Computed values

Within the RPA on formation and cohesion (on r²SCAN's orbitals), Al$_2$Se$_3$ (Cc) is found to have a ΔE$_f$^RPA of -1.08 eV per atom and a cohesive energy in the random-phase approximation of 3.79 eV per atom. Measurements on Al2Se3 (Cc) find a formation enthalpy of -566.9 kJ/mol (monoclinic, 298.15 K). Measurements on Al2Se3 (phase not stated) find a cohesive energy of 3.93 eV per atom (heats of formation). Within the RPA on formation and cohesion (on r²SCAN's orbitals), Zr$_5$Bi (Cmmm) (remark: from hcp Zr) is found to have a ΔE$_f$^RPA of -0.181 eV per atom. Mg$_2$Si$_2$AsP$_3$ (C2) was studied in the RPA on formation and cohesion (on r²SCAN's orbitals) (remark: from grey As), where its ΔE$_f$^RPA equals -0.50 eV per atom. LaCoNiAs$_2$ (P4/nmm) was studied in the RPA on formation and cohesion (on r²SCAN's orbitals) (remark: from ferromagnetic hcp Co and grey As), where its ΔE$_f$^RPA equals -0.833 eV per atom.